| Crystal | Symmetry | Method | Result |
|---|---|---|---|
| tetragonal Pd-Au-Zn compound PdAu2Zn | I4/mmm | r2SCAN | nearest neighbours (Pd–Zn) 2.70 Å; nearest neighbours (Pd–Au) 2.77 Å; nearest neighbours (Au–Au) 2.84 Å |
| rhombohedral thallium niobate | R-3 | r²SCAN+rVV10 | nearest neighbours (Nb–O) 1.91 Å; nearest neighbours (Tl–O) 2.58 Å |
| tetragonal GdRu2Ge2 (gadolinium ruthenium germanide) | I4/mmm | r2SCAN | nearest neighbours (Ru–Ge) 2.42 Å; nearest neighbours (Gd–Ru) 3.25 Å |
| C6H18FeHgN4S5Sb2 | P-1 | r²SCAN+rVV10 | nearest neighbours (Hg–S) 2.48 Å |
| tetragonal Ba2Cu2TeSeF2 | P4mm | r2SCAN | nearest neighbours (Cu–Se) 2.56 Å; nearest neighbours (Ba–F) 2.63 Å; nearest neighbours (Cu–Te) 2.65 Å |
| monoclinic TlEu(SO4)2 | P2/c | r2SCAN | nearest neighbours (S–O) 1.45 Å; nearest neighbours (Eu–O) 2.34 Å; nearest neighbours (Tl–O) 3.00 Å |
| tetragonal Sc-Mg-Zr-Ru compound ScMgZrRu | P4mm | r2SCAN | nearest neighbours (Sc–Ru) 2.78 Å; nearest neighbours (Zr–Ru) 2.80 Å; nearest neighbours (Mg–Zr) 3.16 Å |
| Cr5MnRh6 | Cmmm | r2SCAN | nearest neighbours (Cr–Rh) 2.65 Å; nearest neighbours (Mn–Rh) 2.66 Å |